DFT results

Q: What does r2SCAN give for Zr2SnH3 in P-3m1, #164?
A: The theoretical density is 6.54 g/cm^3, the decomposition energy ΔE_d (compound minus competing phases) is 84 meV atom⁻¹, the E_coh is 4.11 eV/atom and the electronic density of states at the Fermi level N(E_F) is 0.29 per eV per atom.

Q: What does r2SCAN give for Ra2PdAg in Amm2, #38?
A: The net spin moment is 0.00 Bohr magnetons per atom.

Q: What does r2SCAN give for double perovskite Ca2AlNbO6?
A: The theoretical density is 4.44 g/cm^3, the decomposition energy ΔE_d (compound minus competing phases) is -26 meV atom⁻¹ and the E_coh is 6.41 eV/atom.

Task: estimate the HSE06 result for CsCaP in R-3m, #166.
Answer: calculated smallest valence-to-conduction band separation at the same k-point 2.02 eV

Q: What does r2SCAN give for the (112) surface plane of Er2Pt in Pnma, #62?
A: The surface energy is 1.27 J/m².

Q: What does r2SCAN give for a neutral V_Ca center in calcium ferrite-type CaAl2O4 (Ca-rich chemical potentials)?
A: The ΔE_f is 8.52 eV.

Task: estimate the PBEsol energies in the five-frequency model result for solute Cu in host Rh (T = 770 °C).
Answer: solute diffusion activation energy 3.95 eV

Q: What does derived from HSE06, and from the study of doping limits (r2SCAN+rVV10, against HSE06's band edges) give for ordered Mg0.25Cd0.75Te in P-43m, #215?
A: The separation of the n-type and p-type Fermi-level pinning energies is 1.19 eV.

Q: What does r2SCAN+rVV10 give for the (111) surface of InCl in Cmcm?
A: The surface energy is 0.20 J/m².

Task: estimate the r2SCAN result for TiNiCu in I4mm, #107.
Answer: net spin moment 0.00 Bohr magnetons per atom

Task: estimate the r2SCAN result for NiCu3Al7 in Cm.
Answer: net spin moment 0.00 Bohr magnetons per atom

Q: What does r2SCANh give for RhIrAs in F-43m?
A: The net spin moment is 0.00 Bohr magnetons per atom.